Calculated properties

compound, case, theory, ²⁷Al nuclear quadrupole coupling constant (NQCC) [MHz], integrated spin magnetization in the atom's Voronoi volume [electrons]
aluminium nitride, "Ti–Be defect pair (Ti_Al–Be_Al), charge +1, spin 1/2, about Cs symmetry, nucleus: Al with 4 N at 1.87 to 1.90 Å, 1.89 Å from the atom with the most spin, mean of 2 alike", r2SCAN on HSE06 geometries, 4.65, -0.003